Calculated properties

When PbSnF4 (#20) ((010)-plane biaxial strain: -2%) is calculated with r²SCAN, the longest Sn bond length in the first coordination shell is 2.259 Å and the strain component in the direction normal to (010) is 0.460 %.
When SnSi2Ge3 (#44) ((001)-plane biaxial strain: +2.4%) is calculated with PBE, the longest Sn bond length in the first coordination shell is 2.702 Å and the strain component in the direction normal to (001) is -1.799 %.
We ran rev-vdW-DF2 on MgSnZn2O4 (#8) (under uniaxial strain of +4.5% in the [001] direction) and found that its longest Sn bond length in the first coordination shell is 2.373 Å and its mean transverse normal strain is -1.170 %.
We ran PBE on SnSi3Ge4 (#25) and found that its longest Sn bond length in the first coordination shell is 2.643 Å.
We ran PBEsol on VSn2 (#70) (under uniaxial strain of +1.6% in the [010] direction) and found that its longest Sn bond length in the first coordination shell is 3.536 Å and its mean transverse normal strain is -0.434 %.
We ran PBEsol on SnS (Pnma) (-1.6% biaxial strain in the (010) plane) and found that its longest Sn bond length in the first coordination shell is 2.683 Å and its strain component in the direction normal to (010) is 1.050 %.
When AgCu5Sn2 (#6) ((100)-plane biaxial strain: +3%) is calculated with PBEsol, the longest Sn bond length in the first coordination shell is 3.105 Å and the strain component in the direction normal to (100) is -3.413 %.
When InGaSnO5 (#10) ((001)-plane biaxial strain: -1.5%) is calculated with PBE, the longest Sn bond length in the first coordination shell is 2.161 Å and the strain component in the direction normal to (001) is 1.529 %.
We ran r2SCAN+D3(BJ) on TiSn3Se8 (#10) ((100)-plane biaxial strain: +1.5%) and found that its longest Sn bond length in the first coordination shell is 2.728 Å and its strain component in the direction normal to (100) is -1.659 %.
We ran PBEsol on SnSiO4 (#12) ((100)-plane biaxial strain: -1%) and found that its longest Sn bond length in the first coordination shell is 1.937 Å and its strain component in the direction normal to (100) is 0.651 %.
When Sn2GePb5 (#25) is calculated with PBEsol, the longest Sn bond length in the first coordination shell is 2.921 Å.
We ran PBE on SnGe13 (#8) ((010)-plane biaxial strain: -2%) and found that its longest Sn bond length in the first coordination shell is 2.622 Å and its strain component in the direction normal to (010) is 1.097 %.
We ran PBE on PbSnO3 (#38) (under uniaxial strain of -1% in the [001] direction) and found that its longest Sn bond length in the first coordination shell is 2.126 Å and its mean transverse normal strain is 0.234 %.
When HfZrSn2Se8 (#5) ((010)-plane biaxial strain: -2%) is calculated with PBEsol, the longest Sn bond length in the first coordination shell is 2.556 Å and the strain component in the direction normal to (010) is 2.086 %.
We ran PBE on Ag11CuSn4 (#25) ((001)-plane biaxial strain: -1.2%) and found that its longest Sn bond length in the first coordination shell is 3.113 Å and its strain component in the direction normal to (001) is 1.301 %.
We ran PBEsol on GeSn2N4 (Pm) (at 2 GPa) and found that its longest Sn bond length in the first coordination shell is 2.113 Å and its volume change is -2.126 %.